Si2H6 on unpassivated, bare Cu(100), coverage 0.99 per nm², intact; r2SCAN+rVV10 (remark: at best metastable, as a reacted form is lower in r2SCAN+rVV10); shortest Si-Cu bond length between adsorbate and surface 2.37 Å; shortest H-Cu bond length between adsorbate and surface 1.62 Å; largest Si-H bond length change upon adsorption 0.190 Å; maximum change in Si–Si bond length upon adsorption -0.009 Å